| Formula | Space group | Case | Functional | Result |
|---|---|---|---|---|
| TaNbAsP | Imm2 | +0.5% biaxial strain in the (100) plane | DFT-PBEsol | atomic volume 16.5 Å³/atom |
| BiGeSbSe4 | - | nanosheet | DFT-PBE | VBM depth below vacuum 5.55 eV |